Calculated properties

formula; symmetry; case; functional; d_NN(Fe), bulk, q = -1 [Å]; q_Löwdin(Fe), bulk, defect charge -1 [e]; Hirshfeld moment on the Fe atom in the bulk crystal (q = -1) [Bohr magnetons]
BAs; F-43m; Fe_B at the As core of the 30° Shockley partial dislocation, Burgers vector 1/6⟨112⟩, line along ⟨110⟩, glide plane (111), core structure: glide set, with its core atoms paired along the line, one defect per 13.5 Å of line; r2SCAN; 2.26; 0.81; 3.03